Computed values

W3TaS7Se in P3m1 by PBE+D3(BJ) -> formation enthalpy -0.96 eV/atom
hexagonal Sc₂SSe₂ in P6̄m2, no. 187 by DFT-PBE -> formation enthalpy -1.53 eV/atom
trigonal LiYMn₃O₈ in P3m1, no. 156 by PBE+U -> formation enthalpy -2.34 eV/atom
orthorhombic CuScSn₂O₆ in Amm2, no. 38 by DFT-PBEsol -> formation enthalpy -1.61 eV/atom